formula & space group & system & theory & remark & result \\
\hline
ordered Si0.5Ge2.5N4 & I-4 & - & PBEsol & - & mass density 5.434 g/cc; mean nearest-neighbor separation 1.806 angstrom; unit-cell edge length a 6.770 angstrom; unit cell dimension c 6.711 angstrom; mean Ge–neighbor distance (4 nearest neighbors) 1.845 angstrom; mean Si–neighbor distance (4 nearest neighbors) 1.756 angstrom \\
AgAl2Co & P4/mmm & Zn on the Al site (ZnAl), 1 in 16 & PET-OMat-S (machine-learned potential) & - & energy of substitution 0.45 eV \\
ordered HfSn0.5Si0.5O4 & I-4m2 & - & SCAN & - & hole effective mass (harmonic mean over directions) 3.663 m0 \\
fluorite CdF2 (111) surface & Fm-3m & 9.5 Å film & PET-MAD-S 1.6 (machine-learned potential) & - & surface formation energy 0.51 J m-2 \\
AlCaLaO4 (100) surface & I4mm & 7.4 Å film & PBEsol & - & electron affinity (EA) 1.49 eV \\
Cr3Si (110) surface & Fm-3m & 4.0 Å film & r2SCAN & doubtful: it includes the strain energy of another functional's geometry & surface formation energy 2.18 J m-2 \\
C3NbTa2 (001) surface & I4/mmm & 6.7 Å film & PBE & doubtful: it includes the strain energy of another functional's geometry & surface formation energy 1.46 J m-2 \\
B4ThW & Cmmm & Mn on the W site (MnW), 1 in 4 & r2SCAN & - & density of electronic states g(E) within roughly 0.4 eV on either side of the Fermi level 0.261 states/eV per atom; spin polarization ratio near the Fermi energy 23.98 %; net spin magnetic moment per cell 3.149 μ_B; highest spin moment of any atom 3.146 μ_B \\